DFT results

[rev-vdW-DF2] germanium telluride (GeTe) (space group Ibam): a = 10.49 Å, unit-cell parameter b = 13.51 Å, c = 4.039 Å, mass per unit volume = 4.645 g/cm³, mean nearest-neighbour (NN) spacing = 2.772 Å, average layer-to-layer distance = 6.757 Å [measured: GeTe (R3m): density 6.17 g/cm³ (single crystal, 298 K)]
[DFT-PBEsol] MgCdSi2As4 (space group I-4): enthalpy of formation = -0.20 eV/atom
[DFT-PBE] zinc-blende GaN (space group F-43m), (110) surface, 8.1 Å film: VBM depth below vacuum = 5.77 eV [measured: GaN (P63mc): ionisation energy 7.5 eV (p-type; sum of electron affinity and band gap)]
[DFT-PBE] ZrTi2H3 (space group Pm), vanadium dopant on a Ti site (site 2 of 2), substitution level 1/8: a = 3.820 Å, unit-cell parameter b = 4.782 Å, c = 7.301 Å, average distance from the dopant site to its 4 nearest neighbors = 1.818 Å, atomic volume change ΔΩ/Ω_0 = -2.932 %